Computed values

Calculations on the (010) surface of Pb5Se3Te2 (space group Immm) (12.5 Å film) with SCAN+rVV10 yield an ionisation energy of 4.56 eV. Calculations on the (010) surface of Pb4 Se2 Sn1 Te3 (space group Imm2) (12.6 Å thick) with HSE06 (remark: doubtful: the k-points may have missed a band edge, or a crossing of bands) yield a CBM depth below vacuum of 3.23 eV. With HSEsol, we obtain for the (10-10) surface of Hf2AlN MAX phase (13.7 Å thick) a workfunction of 3.91 eV. With PBEsol, we obtain for LiGeBiTe3 (space group P3m1) a ΔHf of -0.36 eV/atom. Calculations on ZnCd3Se8 (space group R-3) with PBEsol yield a ΔHf of -0.32 eV/atom. Calculations on a Fe_Ni center (site 2 of 7) in Ge4 Ni7 Pd1 (space group Pm) (on 1 of 14 sublattice sites) with PBEsol yield a substitutional energy of 0.45 eV. Calculations on a 2D sheet of Te5 Ti1 (space group Cmcm) (2 layers thick) with r²SCAN+D3(BJ) yield an average nearest-neighbor distance ⟨dNN⟩ of 2.826 Å, a z_max − z_min of the atomic positions of 12.24 Å and a mean spacing of neighbouring layers of 7.208 Å. Calculations on a Nb_In center (site 2 of 2) in In5 Ti2 (space group P4/mbm) (10% Nb substitution) with MS-PBEl yield a density of states within about 0.4 eV of the Fermi energy of 0.737 states/eV per atom. With PBEsol, we obtain for Fe2 Ni1 Pd1 Pt2 (space group Cm) a polycrystalline longitudinal elastic wave velocity vl of 4.992 km s⁻¹, a transverse acoustic velocity vT in polycrystalline form of 2.606 km s⁻¹ and a Debye temperature ΘD from the average sound velocity of 367.5 K. Calculations on a V_Ba⁰ center in Ba1 Hg2 (space group Imma) (barium-rich, 24 atoms/cell) with PET-OMat-S (machine-learned potential) yield an energy of formation of 1.84 eV. Calculations on Mo2 S5 Te1 W1 (space group P3m1) with r²SCAN+rVV10 yield a unit-cell parameter a of 3.229 Å and a c lattice constant of 19.07 Å. With PBEsol, we obtain for a Cu_Al⁰ center (next to 3 Al, 7 Cu and 1 Ru) in Al5 Cu4 Ru1 (space group Cm) (30-atom supercell, referenced to the pure elements) an energy of formation of 1.07 eV. Calculations on PdCuSn (space group P4/nmm) with r2SCAN yield an atomic volume of 16.8 Å3/atom. Calculations on the (010) surface of La4N2SSe2 (space group C2/m) (6.0 Å film) with PBEsol yield a surface energy σ of 1.16 J/m2. With rev-vdW-DF2, we obtain for the (010) surface of CaRhBi (space group Pnma) (9.3 Å film) (remark: doubtful: it includes the strain energy of another functional's geometry) a surface energy σ of 0.77 J/m2. With PBEsol, we obtain for the (110) surface of Ag1 Al5 Ti4 (space group P4/mmm) (6.0 Å thick) a surface energy σ of 1.75 J/m2.